Computed values

Q: What does PW91 give for anti-CdI2-type W2C (remark: doubtful: it includes the strain energy of another functional's geometry)?
A: The energy per atom referenced to the P-31m structure is 58.56 meV/atom.

Task: estimate the PET-OMAD-S (machine-learned potential) result for HfCl3 [P6_3/mcm] (remark: doubtful: it includes the strain energy of another functional's geometry).
Answer: energy per atom referenced to the P-31m structure -42.96 meV/atom